Calculated properties

* titanium silicon carbide (P63/mmc), vanadium diffusion by exchange with a vacancy, occupying the Si lattice site, associated with a missing Si atom: RPBE on r2SCAN geometries local magnetic moment on V in the transition state 1.28 Bohr magnetons
* titanium trialuminide (I4/mmm), vanadium diffusion by exchange with a vacancy, V substituting for Al together with an Al vacancy as the initial state, whose lowest-energy solute-vacancy complex places V on an Ti site: RPBE on r2SCAN geometries local magnetic moment on V in the transition state 0.96 Bohr magnetons